SrCuPtGe2 (I-4m2), (100) surface, 12.9 Å film by HSE06 hybrid DFT => theoretical band gap 0.00 eV
CsLiCdTe2 (I-4m2) by HSE06 hybrid DFT => theoretical band gap 2.39 eV
Ba2PtPdGa6 (R-3m), (11-20) surface, 13.1 Å film by HSE06 hybrid DFT => theoretical band gap 0.00 eV
Hf2TiZrO8 (I-4) by HSE06 hybrid DFT => theoretical band gap 5.10 eV
La4SbSe2S (Imma) by HSE06 hybrid DFT => theoretical band gap 0.00 eV
Sc2PdGa3 (P63/mmc), (10-10) surface, 4.6 Å film by SOGGA => theoretical band gap 0.00 eV
Sc5TiAs6 (C2/m), (010) surface plane, 17.0 Å film by HSE06 hybrid DFT => theoretical band gap 0.00 eV
Nb2NiGe2 (C2/m), (100) surface, 17.1 Å film by HSE12s => theoretical band gap 0.00 eV
MgCdHg4S6 (Cm) by HSE06 hybrid DFT => theoretical band gap 1.36 eV
UB12 (Fm-3m), (001) surface, 3.7 Å film by HISS => theoretical band gap 0.00 eV [expt.: bulk UB12 (cubic UB12 type, Fm-3m): band gap 0 eV (a metal, no gap)]
Mo6MnFeAl4C4 (Cm) by r2SCAN meta-GGA => theoretical band gap 0.00 eV
Hf4GaSi (I422) by HSE06 hybrid DFT => theoretical band gap 0.00 eV